With PW91, we obtain for tetragonal NbO6Pb2Ti [P4/mmm] (-3% uniaxial strain along [110]) (remark: doubtful) an E(ε) − E(0) of 6.318 meV atom⁻¹. Calculations on monoclinic AsGaInSb [Pm] with PBE+D3 yield a calculated electronic band gap of 0.00 eV. With PET-OMAD-S (machine-learned potential), we obtain for monoclinic Ge2N8Si3Zr [C2] an atomic volume of 11.0 Å^3/atom. Calculations on cubic AuCl6K2Sb [Fm-3m] with DFT (PBE) yield a reciprocal of the direction-averaged inverse hole effective mass of 0.310 m_0. Calculations on hexagonal N3P5Sn3Zr3 [P-6] with vdW-DF (remark: doubtful: the gap is so narrow that the bands may be crossed or inverted) yield a calculated direct gap Eg,dir of 0.453 eV. Calculations on monoclinic Si5Sn [C2/m] with r2SCAN meta-GGA (remark: doubtful: it includes the strain energy of another functional's geometry) yield an enthalpy of formation of 0.08 eV per atom. Calculations on Ge5SiN8 [R-3m] with DFT (PBE) yield a calculated direct gap Eg,dir of 2.126 eV. Calculations on monoclinic KS2Sb [C2/c] with DFT (PBE) yield an electron effective mass of 0.49 m_0.